compound & symmetry & functional & real part of the dielectric function at 633 nm & imaginary part of the dielectric function at 633 nm \\
\hline
Ce3B2N4 & Immm & r2SCAN & 7.0 & 8.0 \\
calcium hafnium niobium arsenide (Ca2HfNbAs4) & P2/m & r2SCAN & 5.3 & 8.9 \\
Heusler Ru2MnSn & - & r2SCAN & 6.0 & 22 \\
CaMgNi2Ge2 & P-3m1 & r2SCAN & -5.0 & 12 \\
BaMg2Ag2Ga2 intermetallic & R-3m & r2SCAN & -3.5 & 8.2 \\
Y12Zn6Sn intermetallic & Im-3 & r2SCAN & -3.4 & 21 \\
TbHg & Pm-3m & r2SCAN & 2.1 & 16 \\
CaAg2Au4Sn intermetallic & R-3m & r2SCAN & -17 & 22 \\
CaAuBi intermetallic & F-43m & r2SCAN+rVV10 & 10 & 19 \\
SrPt2In2 & C2/m & r2SCAN & -9.2 & 15 \\
ScHfAg intermetallic & Cmcm & r2SCAN & 0.18 & 19 \\
Ca2Y2Zn3 intermetallic & R-3m & r2SCAN & -2.4 & 9.5 \\
NiAuAs2 & P-3m1 & r2SCAN & -11 & 24 \\
Zr2CP & P6_3/mmc & r2SCAN & 9.1 & 14 \\
CeCu2Si2 & I4/mmm & r2SCAN & 2.5 & 22 \\
Y4As2PTe & P2/m & r2SCAN+rVV10 & 8.5 & 5.5 \\